Computed values

1. wurtzite AlN, nearest-neighbor Ca(Al)–V(N) pair, charge -1, spin 1/2, about C1 symmetry, nucleus: Al with 3 N at 1.88 to 1.94 Å, 3.17 Å from the atom with the most spin: r²SCAN on HSE06 geometries (remark: the isotropic part lacks core polarization) isotropic ²⁷Al hyperfine coupling a 111 MHz, axial ²⁷Al hyperfine coupling b (A∥ = a + 2b) 11.6 MHz
2. θ-Al2O3 (C2/m), Si on Al's site, charge 0, spin 1/2, on the Al site with 4 O at a mean 1.77 Å, about C1 symmetry, nucleus: Al with 6 O at 1.86 to 2.00 Å, 3.29 Å from the atom with the most spin: DD-PBE0 on HSE06 geometries (remark: this charge is never the stable one; the isotropic part lacks core polarization) isotropic ²⁷Al hyperfine coupling a 43.7 MHz, axial ²⁷Al hyperfine coupling b (A∥ = a + 2b) 2.21 MHz